Calculations on the 121Sb Mössbauer spectrum of Pd9Pt2Sb in P4/mmm with r²SCAN yield an isomer shift against InSb (Sb) of 1.36 mm/s, a quadrupole coupling (Sb) of 1.46 mm/s, a field gradient Vzz (Sb) of -3.33 ×10²¹ V/m² and a field gradient's asymmetry (Sb) of 0.00.
Calculations on TiAu$_5$Zn$_4$ in No. 47 with r²SCAN yield a sizes of spin moments (with spin-orbit coupling, Ti) of 0.76 μB.